DFT results

- bond scission of adsorbed CH₃NH₂ that gives CH₃NH* and H* on cobalt (0001): RPBE//rev-vdW-DF2 ETS − EIS, with the adsorbed reactant as initial state 1.33 eV, energy of the activated complex relative to the reactant in the gas phase 0.94 eV